Compound & Space group & Case & Method & Remark & Result \\
\hline
the gas-phase addition W((CH3)3CN)2(N(CH3)2)2 + H2 → WH((CH3)3CNH)((CH3)3CN)(N(CH3)2)2 & - & - & ωB97M-V//ωB97X-D3(BJ) & - & Eckart tunneling factor at the highest transition state (100 °C) 13; Eckart tunneling factor at the highest transition state (200 °C) 3.7; Eckart tunneling factor at the highest transition state (300 °C) 2.3; Eckart tunneling factor at the highest transition state (400 °C) 1.8 \\
fluorinated β-Ga2O3(010), with 2.9 terminal F and 8.7 bridging F per nm² & - & band of the antisymmetric Ga-F stretch of F bonded to two Ga (4 modes per cell), in-plane cell area of 1.4 nm² & r2SCAN+rVV10 & not checked against measurements; noisy force constants & infrared intensity (per cell, field normal to the surface) 63 km/mol \\
bare AlN(10-10) & - & ordered monolayer of the alcohol C12H26O (R-OH → RO* + H*, R = dodecyl, H* on a surface anion), 4.32 molecules per nm², 2 per cell & rev-vdW-DF2 & - & number of gauche bonds in the tails 0 per cell; mean number of bonds to the surface 1 per molecule; mean bond length from the molecule's O to the surface's Al 1.75 Å \\
m-zirconia & - & oxygen-site selenium, charge +3, spin 1/2, on the O site with 3 Zr at a mean 2.09 Å, about C1 symmetry, nucleus: Zr with 6 O at 2.03 to 2.33 Å and 1 Se at 2.98 Å, 2.98 Å from the atom with the most spin & r2SCAN on HSE06 geometries & this charge is never the stable one; the isotropic part is numerically unsure by about 3 MHz; the isotropic part lacks core polarization; in a test radical the isotropic part was over 25% off the all-electron value & isotropic ⁹¹Zr hyperfine coupling a -8.28 MHz \\
rhombohedral perovskite lanthanum aluminate & - & arsenic interstitial & DD-RSH-CAM & the guest may have taken a host atom's site & distance from the As atom to its nearest neighbour, O (charge +5) 1.74 Å; distance from the As atom to its nearest neighbour, Al (charge -3) 2.22 Å \\
reaction CH$_{3}$CNCH$_{2}$* → CH$_{3}$C* + CH$_{2}$N* on Al/Cu-terminated θ-CuAl$_{2}$(101) & - & - & RPBE//rev-vdW-DF2 & not checked against measurements & reaction energy (each species adsorbed separately) 0.51 eV \\
cadmium-doped InAlP$_{2}$ (P-4m2) with [Cd_Al] = 1.4×10²¹ cm⁻³ (12.5% of that sublattice) & - & atomically ordered alloy, neutral dopants on a regular lattice, r2SCAN cell of the dopant-free crystal, SOC off & TASK on r2SCAN geometries & not checked against measurements & Fermi level below the valence band edge (undoped host with as many holes in rigid bands) 0.307 eV; density of states at the Fermi level (undoped host with as many holes in rigid bands) 9e+21 per eV per cm³ \\
monoclinic HfO2 & P21/c & Nb on Hf's site next to Si on Hf's site, net spin 1 μB at charge 0 and 2 μB at charge -1, in a metastable form at charge -1 & HISS & such values missed their lab check & relaxation energy (charge 0, from the geometry of charge -1) 1.00 eV; Huang Rhys factor (charge 0, from the geometry of charge -1) 17; effective phonon energy (charge 0, along the 0/-1 configuration coordinate) 54 meV; relaxation energy (charge -1, from the geometry of charge 0) 0.98 eV; Huang Rhys factor (charge -1, from the geometry of charge 0) 17; effective phonon energy (charge -1, along the 0/-1 configuration coordinate) 52 meV \\
N$_{2}$H$_{4}$* → NH$_{2}$NH* + H* on acac-precovered Rh(211) (1.7 acac/nm²) & - & 1.78 nm² cell, acac: acetylacetonate & harmonic transition-state theory on r2SCAN+rVV10//rev-vdW-DF2 & the same calculation in rev-vdW-DF2 missed its lab check on clean surfaces' barriers; any barrier to entering the layer is left out; the slab's lower magnetic state isn't used & log10 of the reaction probability per collision from the gas (300 °C, if the layer doesn't block it) 0.0 \\
Nb$_{2}$O$_{5}$ with an amorphous structure & - & one H2O molecule, guest at the saddle point, in the migration bottleneck of one glass model, centred 1.93 Å from the nearest atom before gas insertion, tightest contact H to O 1.69 Å & r2SCAN+rVV10 & a learned potential made the glass; for the intact gas, which may also react with the glass & harmonic wavenumber of the guest with the glass held still (highest mode) 3720 cm-1; harmonic wavenumber of the guest with the glass held still (2nd highest mode) 3420 cm-1; harmonic wavenumber of the guest with the glass held still (3rd highest mode) 1610 cm-1; harmonic wavenumber of the guest with the glass held still (4th highest mode) 740 cm-1; harmonic wavenumber of the guest with the glass held still (5th highest mode) 600 cm-1; harmonic wavenumber of the guest with the glass held still (6th highest mode) 450 cm-1 \\
NiSi(010) (clean surface, Pnma indexing, b = shortest axis) & - & intact adsorbed Ru(EtCp)2, θ = 0.44 nm⁻² & r2SCAN on r2SCAN+rVV10 geometries & the thin slab distorts; the surface is metastable, as it has a lower form; partly dissociated, with a bond stretched by over 18% & work function with the adsorbate 4.02 eV \\
[VO(H$_{2}$PO$_{4}$)(H$_{3}$PO$_{4}$)(OH)(H$_{2}$O)$_{2}$]⁺(aq) & - & distorted octahedral, singlet, ligand bound by 2 phosphoryl O, protonated at phosphoryl O ×5; ligand, in any protonation state: phosphate & ωB97M-V/SMD//B3LYP-D4 with no outer waters & - & intrinsic atomic orbital charge on the most positive H 0.457 e \\